Calculated properties

* β-Si3N4(0001) with 6.0 × 10¹⁴ NH2/cm² and 6.0 × 10¹⁴ NH/cm², etch step (*N)2(*NH)Ti(NH2) + HF(g) + H2O(g) → (*N)2(*NH)TiF + H2O(g) + NH3(g) (HF replacing NH2, with H2O as the proton's relay; Ti in place of the reacting Si atom), periodic slab with a lateral area of 1.50 nm²: transition-state theory on rev-vdW-DF2//r2SCAN+rVV10 (remark: r2SCAN+rVV10 missed its lab check on barriers; a higher saddle may lie on the way; a proton is already shared or passed in the adsorbed state) base-10 logarithm of the first-order rate constant in s⁻¹ for reaction of the adsorbed reactant at 25 °C 7.5, base-10 logarithm of the first-order rate constant in s⁻¹ for reaction of the adsorbed reactant at 250 °C 9.7, base-10 logarithm of the first-order rate constant in s⁻¹ for reaction of the adsorbed reactant at 600 °C 10.9
* a-SiO2 (4.1 OH/nm²), reaction (O)2BCl* + H2O → (O)2B(OH)* + HCl (co-reactant's ligand exchange; following O-H* + BCl3 → O-BCl2* + HCl and then O-H* + O-BCl2* → (O)2BCl* + HCl; the grafted B is bonded to two O of the surface), periodic cell with a 1.45 nm² cross section: transition-state theory on r2SCAN+rVV10 (remark: this method missed its lab check on barriers; one patch of a glass that a learned potential made) log10 of the first-order rate constant in s⁻¹ for barrier crossing from the adsorbed state at 300 °C 9.7, log10 of the first-order rate constant in s⁻¹ for barrier crossing from the adsorbed state at 400 °C 10.1